Calculated properties

[PBEsol] OsPt5 in Cmmm: Θ_D (elastic) = 309.1 K
[PET-OMat-S (machine-learned potential)] ordered In0.8Ga0.2P0.6Sb0.4 in Imm2: min. optical phonon freq. at Γ (imag. as negative) = 34.24 cm^-1, κ_l,avg (300 K) = 7.905 W/(m·K), isotropic average of the lattice thermal conductivity tensor at 300 K in the absence of isotopic disorder = 7.946 W/(m·K)
[LDA] 1T-platinum disulfide, -1.5% biaxial strain in the (10-10) plane: min. optical phonon freq. at Γ (imag. as negative) = 294.0 cm^-1
[r²SCAN+SOC] T′-lanthanum cuprate, -2.25% biaxial strain in the (100) plane (remark: doubtful: the cell isn't fully relaxed): D(E) averaged from about 0.2 eV below to about 0.2 eV above E_F = 0.112 states/eV per atom, E_strained − E_unstrained = 10.08 meV per atom, average in-plane stress (tensile positive) = -5.412 GPa
[GW (G₀W₀@r²SCAN)] perovskite potassium zinc fluoride in Pm-3m: calculated min. direct gap = 9.636 eV
[r2SCAN] Ru2CoAl4 in R-3m, +1% uniaxial strain along [11-20]: cell volume per atom = 14.2 Å³/atom
[r2SCAN] HgNi in Pm-3m, -0.75% biaxial strain in the (001) plane: D(E) averaged from about 0.2 eV below to about 0.2 eV above E_F = 0.593 states/eV per atom, ⟨v_F⟩ = 5.649 10⁵ m/s, E_strained − E_unstrained = 0.118 meV per atom, average in-plane stress (tensile positive) = -0.247 GPa
[r2SCAN] Ga3NPBi in P1: D(E) averaged from about 0.4 eV below to about 0.4 eV above E_F = 0.170 states/eV per atom, maximum zone-centre phonon frequency ω_max of the modelled cell = 568.2 cm^-1
[r2SCAN] CoNiAgIr in Pmm2: D(E) averaged from about 0.2 eV below to about 0.2 eV above E_F = 0.905 states/eV per atom, ⟨v_F⟩ = 2.661 10⁵ m/s, degree of spin polarisation around E_F = -54.29 %, largest on-site spin moment = 2.151 Bohr magnetons
[PBEsol] ordered ZnTe0.25S0.75 in P63mc: direction-averaged optical dielectric constant = 6.811, κ_l,avg (300 K) = 14.25 W/(m·K), basal-plane (⊥ c) lattice thermal conductivity at T = 300 K = 13.43 W/(m·K), c-axis lattice thermal conductivity at 300 K = 15.89 W/(m·K), isotropic average of the lattice thermal conductivity tensor at 300 K in the absence of isotopic disorder = 15.32 W/(m·K), long-wavelength refractive index n_∞ averaged over polarisation directions = 2.610
[GFN1-xTB (tight binding)] Al4P3As in P-4m2, +1% biaxial strain in the (001) plane: min. optical phonon freq. at Γ (imag. as negative) = 77.50 cm^-1
[r2SCAN] IrNi2Ag in R-3m (remark: doubtful): unit-cell edge length c = 25.45 angstrom
[r2SCAN] MgLaPd2Ga in I-4m2: ρλ along the c-axis = 19.23 10⁻¹⁶ Ω m²
[PBEsol] CdZn5S4Se2 in P3m1, +2.25% shear strain between [0001] and [11-20]: low-frequency dielectric constant = 9.6
[optB88-vdW] cubic perovskite calcium titanate (remark: doubtful: the result may have an error that comes from the set-up or the analysis): min. optical phonon freq. at Γ (imag. as negative) = -140.4 cm^-1
[LDA (VWN)] Sr2CaSnTeSe3 in Pm (remark: doubtful: it includes the strain energy of another functional's geometry): formation energy referenced to the P2/m phases of Sr2CaSnTe4 and Sr2CaSnSe4 = 19.78 meV per atom
[r2SCAN] silver(II) fluoride in P21/c (remark: without LO-TO splitting): highest Γ-point phonon frequency = 476 cm^-1
[RPA@PBEsol] dicobalt boride in I4/mcm (remark: doubtful: it includes the strain energy of another functional's geometry): enthalpy of formation = -0.16 eV atom⁻¹
[PBEsol] CuTl3Sb2Te2 in P-4m2: cell volume per atom = 33.6 Å³/atom
[r2SCAN] ZrHgSe2 in R-3m: a = 3.782 angstrom, unit-cell edge length c = 27.56 angstrom, calculated density = 6.562 g/cm^3, average nearest-neighbor distance = 2.952 angstrom
[DD-r²SCANH] TiSiC2 in P63mc, -3% biaxial strain in the (10-10) plane: calculated band gap = 1.53 eV
[PBEsol+D3(BJ)] SrInP in P3m1: enthalpy of formation = -0.70 eV atom⁻¹
[LDA] Sr2MgAl3 in Cm: D(E) averaged from about 0.4 eV below to about 0.4 eV above E_F = 0.502 states/eV per atom
[PBEsol+D3] CsRbKSb in F-43m: hole conductivity effective mass (directional harmonic mean) = 0.696 m₀